Calculated properties

Cd (space group P63/mmc), cleavage on the (10-10) plane, cut between atomic planes 1.71 Å apart by r²SCAN → traction at a rigid opening displacement of 0.15 Å 5.47 GPa, traction at a rigid opening displacement of 0.3 Å 8.34 GPa, traction at a rigid opening displacement of 0.45 Å 9.43 GPa, traction at a rigid opening displacement of 0.51 Å 9.52 GPa, traction at a rigid opening displacement of 0.6 Å 9.37 GPa, traction at a rigid opening displacement of 0.8 Å 8.30 GPa
monoclinic hafnium dioxide, indium incorporated on the hafnium sublattice next to nitrogen incorporated on the oxygen sublattice, most stable geometry for each charge state by r²SCAN (remark: one charge would lose its carrier to a band; not checked against measurements) → charge-state transition level (4+/3+) referenced to the VBM 0.00 eV, pressure coefficient of ε(+4/+3) − EV -19 meV/GPa, rate of change with pressure of EC − ET for the (+4/+3) level 25 meV/GPa
interstitially incorporated Zn in amorphous Si2N2O, εF = Eg/2, referenced to the VBM by PBEsol on r2SCAN geometries (remark: not checked against measurements; a learned potential made the glass; no lower charge was tried; the guest binds to a flaw of the glass in some cells) → most stable charge state 0.00 e
gaseous Ta(SH)4, name: tetrakis(sulfanyl)tantalum by G0W0@ωB97X-D3(BJ)//ωB97X-D3(BJ) (remark: not checked against measurements) → binding energy of occupied level 13 counted down from the HOMO, degenerate levels counted once 22.5 eV
Mg on Ga's site with added H near the interface of Si3N4 on the polar faces of Al0.25Ga0.75N, 3.1 Å from interface 1 on the Al0.25Ga0.75N side, metal-face Al0.25Ga0.75N(0001) in contact with Si3N4 by HSE06 (remark: one site in one model; shallow levels aren't counted; its depth differs with its charge) → lowest-energy charge state over the entire Al0.25Ga0.75N bandgap 0.00 e
ScAl7N8 (space group Cm), Sr on Sc's site, an ordered alloy by DD-RSH-CAM (remark: this charge state isn't settled) → nearest-neighbour distance dNN of Sr (neighbour: N), charge -1 2.27 angstrom, Sr dopant offset from the lattice site at q = -1 0.08 angstrom
the gas-phase dissociative electron attachment e⁻ + LaCl3(thf) → LaCl2(thf)⁻ (as loosely held pieces) + Cl, thf: tetrahydrofuran by ωB97M-V//ωB97X-D3(BJ) (remark: not checked against measurements) → thermochemical threshold at 0 K 5.25 eV
x = 1.5 composition of a-SiOₓ modeled by Si44O66, reaction Si-O + H2 → Si-H + H-O of one molecule with one Si-O bond, a 1.62 Å bond chosen as representative, in a 148° Si–O–Si bridge, with 3 O and 1 Si on the attacked Si and 2 Si on the leaving O by PBE0-D3(BJ) on r2SCAN+rVV10 geometries (remark: not checked against measurements; the glass is a bond-switching model) → pre-reaction complex (PRC) formation energy from the free gas molecule and the empty glass host -0.04 eV
CF3 adsorbed on Si(111)-(1×1)-H with monolayer H termination of the top Si atoms, non-dissociative adsorption, θ = 0.87 nm⁻² by RPBE-D3//r2SCAN+rVV10 (remark: not checked against measurements; at best metastable, as a reacted form is lower in r2SCAN+rVV10; a bond of the surface opens) → adsorption energy E_ads (negative = exothermic) -0.31 eV
GaN(10-10) passivated with one NH2 group on every outermost Ga and one H atom on every outermost N, band of the twist of NH2 bonded to Ga and Hf (mixed with the rock of NH2 bonded to Ga; one mode per cell) at the reacting site after the step N-H* + HfCl4 → N-HfCl3* + HCl, 1.0 nm² per periodic cell by PBEsol (remark: not checked against measurements; the product may have lower forms) → surface-normal component of the infrared intensity per cell 5.2 km/mol
α-Al2O3 (space group R-3c), As on O's site, net spin 1 μB at charge +2 and 0 μB at charge +1 by HISS (remark: one charge is never the lowest (negative U); such barriers missed their lab check, and real ones can be far lower) → classical hole-capture energy barrier from the crossing of the configuration-coordinate curves, initial charge +1 1.10 eV, Marcus barrier for hole capture in charge state +1 0.73 eV
a-Ga-Zn-O (cation ratio Ga:Zn = 2:1), O atom (of a hydroxyl; neighbours Ga at 1.85 Å (which has 4 O), Ga at 1.87 Å (4 O); H at 1.053 Å; 1.05 Å from the defect) at interstitial H (charge +1; as a hydroxyl; nearest metals Ga at 2.2 Å, Ga at 2.4 Å, Ga at 2.6 Å, Ga at 3.1 Å and Zn at 3.3 Å) by r2SCAN with a full core hole (remark: such values missed their lab check; a learned potential made the glass) → E_onset(with defect) − E_onset(without defect) for the same atom's O K-edge absorption 2.15 eV, change in oxygen K-edge X-ray absorption centroid energy from that of the same atom without the defect 1.32 eV
bare C-type (bixbyite) Y2O3(111), etch step CH3Cl(g) → CH3 (on 1 O) + Cl (on 3 Y) (CH3Cl breaking its C-Cl bond), A_cell = 1.94 nm² by r2SCAN+rVV10 → ΔE_ZPE, adsorbed reactant to TS -0.08 eV, ΔE_ZPE of the transition state vs. separated reactants -0.05 eV, zero-point energy correction to the adsorption energy prior to reaction 0.03 eV, ΔZPE of reaction, from isolated reactants to product 0.04 eV
CO* dissociation to C* and O* on Ni2Al3(10-11) terminated by Al by harmonic transition-state theory on optB88-vdW//rev-vdW-DF2 (remark: the same calculation in rev-vdW-DF2 missed its lab check on barriers) → log10(k1/s⁻¹), forward step, T = 200 °C 8.2, log10(k1/s⁻¹), forward step, T = 300 °C 9.0, log10(k1/s⁻¹), forward step, T = 400 °C 9.6, log₁₀(k_−1/s⁻¹), reverse step, per site with θ = 1 for each reacting adsorbate, T = 300 °C -13.1, log10 γ at 300 °C, γ = reaction probability per gas-surface collision 0.0
Ta2C (ditantalum carbide) (space group P-3m1, No. 164), vacancy-assisted rhodium migration, Ta-site substitutional–vacancy pair, vacancy also on the Ta site by PBEsol on r2SCAN geometries (remark: the same calculation in r2SCAN missed its lab check) → activation energy of diffusion at a fixed vacancy concentration 2.67 eV
Ga2O3 (amorphous), Ga atom (neighbours O at 1.90, 2.01, 2.01, 2.05 and 2.18 Å; H at 1.73 Å; nearest metal Ga at 2.96 Å; 1.73 Å from the defect) at an O vacancy with one H 3.4 Å away (charge 0; as H on metal; the missing O was bonded to 3 Ga; the metals nearest to the vacant site are Ga at 2.2 Å, Ga at 2.4 Å, Ga at 2.6 Å, Ga at 3.1 Å and Ga at 3.3 Å) by LAK on r2SCAN geometries (remark: a learned potential made the glass; this form is never the stable one in HSE06) → s-projected atomic spin population (PAW sphere) 0.002 electrons, spin-up minus spin-down p occupancy of the atom's PAW sphere 0.002 electrons, net spin of d character in the atom's projector augmented-wave sphere 0.002 electrons
silanol-terminated SiO2 (α-cristobalite, (101) face) with 4.9 single ≡Si–OH sites per nm², C atom (in C8H17FeN2; bonded to 3 H and C; C-C 1.50 Å) of the adsorbed product of the step O-H* + Fe(iPr-amd)2 → O-Fe(iPr-amd)* + HiPr-amd (iPr-amd = N,N'-diisopropylacetamidinato), coverage = 0.61/nm2 by HSE06 ΔSCF on r2SCAN+rVV10 geometries (remark: its lab check passed, but had no case like this; the product may have lower forms; less sure, as electrons probably drifted into a level that the hole pulls down) → C 1s binding energy (referenced to the vacuum level of the adsorbate-free surface, calibrated to one measured line) 290.83 eV
4H-SiC (space group P63mc), Ge on Si's site next to vanadium (V, which isn't a vacancy) on Si's site, 4H polytype, charge 0, spin 1/2, on the hexagonal site of Si and the quasi-cubic site of Si, about Cs symmetry, nucleus: Si with 4 C at 1.86 to 1.89 Å, 3.09 Å from the atom with the most spin, mean of 2 alike by HSE06 (remark: the isotropic part lacks core polarization) → A_iso(²⁹Si) -23.5 MHz, axial component b of the ²⁹Si hyperfine tensor (A∥ = a + 2b) -1.43 MHz
surface reaction Al(CH3)F* → Al(CH3)* + F* on aluminum-terminated D023-ZrAl3(110) by RPBE//rev-vdW-DF2 (remark: this method puts whole depositions too far uphill) → ΔEr (each adsorbed species calculated separately) 0.15 eV
NH2/NH-terminated β-Si3N4(0001) (6.0 and 6.0 nm⁻², respectively), reaction N-H* + ScCp3 → N-Sc(C5H5)2* + CpH (first ligand exchange), A_cell = 1.50 nm² by rev-vdW-DF2//r2SCAN+rVV10 (remark: not checked against measurements; a ligand has slipped in that state) → reactant Ead (negative for exothermic adsorption) -0.83 eV
a-In-Ga-O (cation ratio In:Ga = 3:1), O atom (neighbours Ga at 1.85 Å (which has 4 O), In at 2.14 Å (5 O), In at 2.18 Å (5 O); 2.61 Å from the defect) at an O vacancy (charge 0; the missing O was bonded to 3 In and 1 Ga; nearest metals In at 1.5 Å, In at 2.4 Å, Ga at 2.5 Å, In at 2.6 Å and In at 2.8 Å), spectral broadening 1 eV, measured ZnO peak used as the energy calibration standard by LAK with a full core hole on r2SCAN geometries (remark: not checked against measurements; a learned potential made the glass; it may ionize in a larger cell; includes a lasting rearrangement of the glass) → O K-edge XAS peak cross-section (1st of 3 peaks) 0.99 Mb, absolute height of the 2nd of 3 peaks in the oxygen K-edge absorption spectrum 0.81 Mb, absolute height of the 3rd of 3 oxygen K-edge absorption peaks 0.44 Mb
H_ad–Sn_W complex, free-standing 2H-phase WS2 single layer by r2SCAN+rVV10 (remark: the same atoms are lower as another defect; not checked against measurements) → complex binding energy for neutral pair from neutral constituents (positive means attraction) 1.67 eV
amorphous In-Ga-Zn oxide (In:Ga:Zn = 2:1:1), O atom (neighbours Ga at 1.89 Å (which has 3 O), Zn at 1.98 Å (4 O), In at 2.09 Å (5 O); 2.6 Å from the defect) at an O vacancy (charge 0; the missing O was bonded to 2 In and 1 Ga; nearest metals Ga at 1.6 Å, In at 1.7 Å, In at 2.2 Å, Zn at 3.8 Å and In at 3.9 Å), 1 eV broadening, energy scale calibrated to ZnO's measured peak by r2SCAN with half a core hole (remark: not checked against measurements; a learned potential made the glass) → O K-edge XAS peak cross-section (1st of 4 peaks) 0.67 Mb, absolute height of the 2nd of 4 peaks in the oxygen K-edge absorption spectrum 0.83 Mb, absolute height of the 3rd of 4 oxygen K-edge absorption peaks 1.12 Mb, σ_peak (O K-edge, peak 4 of 4) 0.58 Mb
the reaction SiH3Cl* → SiH3* + Cl* on Si-terminated IrSi(011) (axes b < a < c) precovered with 7.6 Si per nm², 1.57 nm² cell by harmonic transition-state theory on rev-vdW-DF2 (remark: this method missed its lab check on clean surfaces' barriers) → log10(k1/s⁻¹), forward step, T = 200 °C 6.2, log10(k1/s⁻¹), forward step, T = 300 °C 7.2, log10(k1/s⁻¹), forward step, T = 400 °C 7.8, log10 γ at 300 °C, γ = reaction probability per gas-surface collision -4.7